DFT results

compound & symmetry & case & method & result \\
\hline
V2CrTi & P4/mmm & - & PET-OMat-S (machine-learned potential) & lowest optical phonon frequency at Γ (imaginary shown as negative) 143.7 cm⁻¹ \\
Co1 Ru1 Ta2 & P4/mmm & under 12 GPa & GGA-PBEsol & total magnetic moment per atom 0.00 Bohr magnetons per atom \\